At the MACE-MPA-0 (machine-learned potential) level, Ba2LaPO6 (No. 225) shows an E_f of -2.80 eV/atom.

According to PET-MAD-S 1.6 (machine-learned potential), TiTaCAl (No. 160) has an E_f of -0.72 eV/atom.

At the r²SCAN level, NbMnP (Pnma) shows a net spin moment of 0.54 Bohr magnetons per atom.

According to GGA-PBE, the (111) surface of bcc Fe (Im-3m) (8.2 Å film) has a net spin moment of 2.48 Bohr magnetons per atom.